Simulation summary

Compound	Space group	Case	Method	Remark	Result	measured
NF3 on Mo(110) precovered with 0.5 ML O in threefold hollow sites, (2×1) cell	-	molecular adsorption, coverage 0.89 nm⁻²	r2SCAN+rVV10	at best metastable, as a reacted form is lower in r2SCAN+rVV10	sum of the net atomic Bader charges over the adsorbate -0.03 e; adsorption-induced work function change -0.19 eV	-
(41-53) twin interface in WC with the WC-type structure	-	-	DFT-r2SCAN	not checked against measurements	work of separation, W_sep 4.46 J/m^2	-
NHNH adsorbed on Pt(111)	-	-	rev-vdW-DF2	-	closest N(ads)–Pt(surf) contact 2.01 angstrom; r(N–H) within the adsorbate 1.03 angstrom; intra-adsorbate N–N bond length 1.35 angstrom	-
amorphous InGaZnO4 with a low mass density of 5.24 g cm⁻³	-	Zn atom (bonded to 4 O; 2.19 Å from the defect) at an O vacancy holding two H (charge +2; as one H on metal and a hydroxyl; the missing O was bonded to 2 In and 2 Zn; nearest metals In at 2.0 Å, In at 2.2 Å, Zn at 2.2 Å, Zn at 2.3 Å and Ga at 3.4 Å)	HSE06 on r2SCAN geometries	such values missed their lab check; a learned potential made the glass	⁶⁷Zn quadrupole coupling constant (C_Q) 36.2 MHz	-
Ce(H3SiO4)(H2O)7³⁺ (aq)	-	square antiprismatic, singlet, ligand bound by 1 O, protonated at O ×3; ligand, in any protonation state: silicate	ωB97M-V/SMD//B3LYP-D4 with no outer waters	-	Wiberg bond index between Ce and the ligand O atom 1.24; lowest Ce–OH2 Wiberg bond index 0.40; highest Wiberg bond index (WBI) between Ce and a coordinated water molecule 0.44	-
parallel bilayer of MoS2 with its upper layer shifted 1/6 of the cell's long diagonal from AbA AbA stacking	-	under a vertical pressure of 8 GPa, sites lettered from the bottom, anions in capitals, AbA BcB is at 1/3	r2SCAN+rVV10	not checked against measurements	ΔE (ΔH under pressure) vs. AbA BcB stacking 182.31 meV per unit cell; interlayer gap Δz between the interfacial atomic planes 2.905 angstrom; Δφ (electrostatic potential in vacuum, above minus below) -29.9 mV	-
interstitial Ti inside the layer in free-standing monolayer 2H-WS2	-	-	DFT-HSE06	-	favored charge state with the Fermi energy at the gap centre 0.00 e; most positive thermodynamically stable charge 1 e; lowest stable charge state -1 e	-
alpha-quartz silica	-	C-As pair (C_Si–As_Si), charge 0, spin 1/2, about C1 symmetry, nucleus: As with 4 O at 1.73 to 1.90 Å, part of the defect and with the most spin	DFT-HSE06	this charge is never the stable one	quadrupole coupling constant e²qQ/h of ⁷⁵As -92.5 MHz; quadrupole asymmetry parameter 0.16; site spin magnetisation (Voronoi-cell integration) 0.379 electrons; atomic s spin population ρ_s (PAW sphere) 0.158 electrons; N_p↑ − N_p↓ in the atom's PAW sphere 0.087 electrons; d contribution to the site's PAW-sphere spin magnetisation 0.012 electrons	-
cyclo[CH(O)CH2CHCHCHCH]* + * → cyclo[CH(O)CHCHCHCHCH]* + H* over Rh(111)	-	-	harmonic transition-state theory on r2SCAN+rVV10//rev-vdW-DF2	the same calculation in rev-vdW-DF2 missed its lab check on barriers; the saddle is mainly another motion than the bond's breaking; the slab's lower magnetic state isn't used	log10(k_f/s⁻¹) at 200 °C 9.1; log10(k_f/s⁻¹) at 300 °C 9.8; log10(k_f/s⁻¹) at 400 °C 10.2; log10 of the reverse reaction rate per site in s⁻¹ at unit coverages and 300 °C 3.3	-
free pair of neutral boron and krypton atoms	-	lowest potential curve found, separated-atom asymptote set to zero	scalar-relativistic MP2	not checked against measurements	potential energy of interaction with the atoms 0.9 Å apart 68.50 eV; potential energy of interaction with the atoms 1 Å apart 44.65 eV; potential energy of interaction with the atoms 1.1 Å apart 29.06 eV; potential energy of interaction with the atoms 1.2 Å apart 19.01 eV; potential energy of interaction with the atoms 1.3 Å apart 12.59 eV; potential energy of interaction with the atoms 1.4 Å apart 8.479 eV	-
reaction Mo((CH3)3CN)2* → Mo(CH3C(CH2)(CH3)N)((CH3)3CN)* + H* on Si-terminated hexagonal MoSi2(10-11)	-	-	harmonic transition-state theory on optB88-vdW//rev-vdW-DF2	the same calculation in rev-vdW-DF2 missed its lab check on barriers	log10(k_f/s⁻¹) at 200 °C -0.5; log10(k_f/s⁻¹) at 300 °C 1.8; log10(k_f/s⁻¹) at 400 °C 3.5; log10 of the reverse reaction rate per site in s⁻¹ at unit coverages and 300 °C -1.2	-
gas-phase reaction BF3(PH3) → BF3 + PH3	-	-	r2SCAN-D4//PBE0-D3(BJ)	this method missed its lab check; a ligand is only loosely held	bond dissociation enthalpy at 298 K 11.4 kJ/mol	-
MgO(100)-supported Mo_4 cluster (bare support)	-	putative global minimum, unreacted with the surface	r2SCAN+rVV10	this method missed its lab check	energy released per atom when isolated adatoms aggregate into the cluster (positive if exothermic) 2.18 eV; detachment energy of one atom to an isolated adatom 3.75 eV; energy per metal atom referenced to the bulk phase of the metal 3.17 eV; average binding energy per atom of the supported cluster, free-atom reference (positive = bound) 2.82 eV; fragmentation energy, N → 2 + 2 atoms, both fragments adsorbed 2.99 eV	-
hydroxylated m-ZrO2(-111) surface (4.5 bridging OH/nm²)	-	MoO2Cl2 adsorbed on a full inhibitor layer of ethanol (bound by EtOH + OH* → C2H5O* + H2O; 4.5 per nm²), 1.33 nm² periodic slab model	transition-state theory on ωB97M-V//r2SCAN+rVV10	not checked against measurements; with estimated vibrations	Arrhenius desorption activation energy of the intact molecule at 400 °C 2.06 eV; log10 of the rate coefficient for molecular desorption in s⁻¹ at 250 °C -1.2; log10 of the rate coefficient for molecular desorption in s⁻¹ at 400 °C 3.2; log10 of the rate coefficient for molecular desorption in s⁻¹ at 550 °C 6.0	-
dissociative electron ionisation of an isolated HOCH2CH2OH molecule into HOCHCH2OH⁺, atomic hydrogen and 2 outgoing electrons	-	parent molecule: ethylene glycol	PBE0-D3(BJ)//ωB97X-D3(BJ)	-	thermodynamic energy threshold E_thr at 0 K 10.49 eV	-
amorphous GaZnO_x (Ga/Zn = 2/1)	-	O atom (bonded to 2 Ga and 1 Zn at 1.86 to 2.06 Å), defect-free quenched configuration #1	DFT-r2SCAN	such values missed their lab check; a learned potential made the glass	¹⁷O quadrupole coupling constant (C_Q) 5.15 MHz; η (EFG) 0.33	-
gaseous HfCl4(AsH3)⁺	-	doublet, cation of: (arsine)tetrachlorohafnium	ωB97X-D3(BJ)	-	minimum Hf–Cl distance between central atom and ligand 2.284 angstrom; longest center-to-ligand Hf–Cl distance 2.333 angstrom; r(Hf-As) 3.171 angstrom; smallest angle subtended at hafnium by its arsenic and chlorine neighbours 66 °; largest As–Hf–Cl bond angle 180 °; smallest Cl–Hf–Cl bond angle 104 °	-
CaHgSn	P6_3mc, No. 186	after r2SCAN structural relaxation	HSE06 + Boltzmann transport with a constant relaxation time	the same calculation in r2SCAN missed its lab check on Hall coefficients for a constant mean free path; a component's sign depends on the scattering that is assumed; so anisotropic that a polycrystal's value can lie far from the mean	ordinary Hall effect (OHE) coefficient in a weak a-axis magnetic field at 295 K (negative for electrons) 35.1 ×10⁻¹⁰ m³/C; low-field ordinary Hall coeff. (295 K, B ∥ c, n-type negative) -27.2 ×10⁻¹⁰ m³/C; directionally averaged low-field Hall coefficient R_0 at T = 295 K 14.3 ×10⁻¹⁰ m³/C	-
an extra Ag atom in amorphous NbN	-	relaxed from the largest voids, mean over sites	RPBE on r2SCAN geometries	the same calculation in r2SCAN missed its lab check; a learned potential made the glass; the glass settled further at some sites; other atoms move most in some hops; some hops don't start from their lowest state; single hops understate the barrier to diffusion	lowest hopping barrier (single jump) 1.98 eV; saddle-point solution energy of the lowest-barrier hop vs. bulk Ag 3.65 eV	-
HfZrO4	P21	La on Zr's site, an ordered alloy	DFT-HSE06	less sure for a partly filled d or f shell; a charge may not be stable; the carriers may be the host's own; the host's gap may be too narrow; not checked against measurements	(+/0) thermodynamic transition level above the valence band edge 0.53 eV; (+/0) thermodynamic transition level below the conduction band edge 5.21 eV	-
gas-phase dissociative ionization e⁻ + P(NMe2)2 → P(NMe2)⁺ + NMe2 + 2 e⁻	-	-	B2GP-PLYP-D3(BJ)//ωB97X-D3(BJ)	not checked against measurements	thermodynamic energy threshold E_thr at 0 K 9.53 eV	-
SiCl4 on clean AlN(10-10)	-	coverage 1.08 per nm², reacted: split into SiCl3 (on Al and N) and Cl (on Al), 1 Si-Cl bond opened	r2SCAN+rVV10	not checked against measurements; other products may be lower	E_ads for reactive adsorption from the gas phase (negative if exothermic) -3.58 eV	-
amorphous In-Ga-Zn oxide (In:Ga:Zn = 10:1:1)	-	Zn atom (bonded to 4 O; 3.24 Å from the defect) at interstitial H (charge -1; as a hydroxyl; nearest metals In at 2.6 Å, Ga at 2.7 Å, In at 2.7 Å, In at 3.1 Å and Zn at 3.2 Å)	LAK on r2SCAN geometries	such values missed their lab check; a learned potential made the glass; metals trap two of the electrons, and in HSE06 such forms are almost never as stable as charge +1; includes a lasting rearrangement of the glass	⁶⁷Zn quadrupole coupling constant (C_Q) 19.0 MHz	-
diamond cubic Si	Fd-3m	interstitial Mg, in its lowest form at each charge	DFT-r2SCAN	-	(2+/+) thermodynamic transition level above the valence band edge 0.59 eV; linear pressure coefficient of ε(+2/+1) − E_VBM -11 meV/GPa; pressure coefficient of E_C − ε(+2/+1) -6 meV/GPa	Si (Fd-3m): defect level below the conduction band = 0.25 eV (for Mg, double donor, second level, interstitial Mg, absorption and ESR)